Computed values

Al2Se2ClBr (#25) (under biaxial strain of +2.4% in the (001) plane, other dimensions fixed) was studied in PBE+D3(BJ) (remark: without LO-TO splitting), where its highest-frequency Γ mode without LO–TO splitting equals 371 cm^-1.
Within PET-OMAD-S (machine-learned potential), Hf2Zr3O10 (#139) ((001) in-plane biaxial strain of +2%) is found to have a cell volume per atom of 11.1 Å³/atom.
ZrGeSi4N8 (#6) was studied in DFT-PBEsol (remark: without LO-TO splitting), where its highest-frequency Γ mode without LO–TO splitting equals 1057 cm^-1.
Measurements on PtTe2 (P-3m1) find a formation enthalpy of -14 kcal/mol, or -0.202 eV/atom (298 K). platinum ditelluride (PtTe2) (#164) was studied in PBE+D3(BJ), where its E_form equals -0.40 eV/atom.
CaSc2Sn2 (P4mm) (at 2 GPa) was studied in DFT-PBEsol, where its cell volume per atom equals 32.0 Å³/atom.
GeSiO4 (#82) was studied in DFT-PBE, where its cell volume per atom equals 15.9 Å³/atom.
Li3Zr2Ir3B (R3m) (-0.75% uniaxial strain along [0001]) was studied in DFT-PBEsol, where its cell volume per atom equals 13.7 Å³/atom.
Measurements on Ag (Fm-3m) find a C44 of 46 GPa (single crystal, 300 K), a Poisson's ratio of 0.367 (293 K, isotropic aggregate), a longitudinal speed of sound of 3.6 km/s (isotropic), a transverse speed of sound of 1610 m/s (298 K) and a Debye temperature of 215 K (fcc, 298 K). Within DFT (LDA), Ag (Fm-3m) is found to have a C44 of 64.51 GPa, a Poisson's ratio (Hill) of 0.367, an isotropic aggregate VP of 4.128 km s⁻¹, a polycrystalline transverse sound velocity of 1.892 km s⁻¹ and a Debye temperature ΘD from the average sound velocity of 250.9 K.
Within DFT-PBE, Li6SiWS8 (P-42m) is found to have a calculated density of 1.936 g/cm3, an average nearest-neighbor distance ⟨dNN⟩ of 2.279 angstrom, a unit cell dimension a of 6.055 angstrom, a unit-cell edge length c of 11.93 angstrom and a mean Si-site bond distance (CN = 4) of 2.150 angstrom.
Cu2GaAlTe4 (#82) (uniaxial strain ∥ [100]: -1.2%) was studied in DFT-PBE, where its cell volume per atom equals 28.1 Å³/atom.
An atomically thin sheet of plumbous iodide (PbI2) was studied in DFT-PBEsol, where its electron affinity (EA) equals 3.87 eV.
Y2ScInN4 (#8) (uniaxial strain ∥ [100]: -1.5%) was studied in DFT (LDA), where its hole eff. mass (directional harmonic avg.) equals 0.588 m0.